InGaZnO₄ in the amorphous phase, O atom (bonded to 1 In, 2 Ga and 1 Zn at 1.83 to 2.26 Å), defect-free, melt-quenched sample 7
functional: LAK on r2SCAN geometries
remark: such values missed their lab check; a learned potential made the glass
C_Q(¹⁷O): -2.32 MHz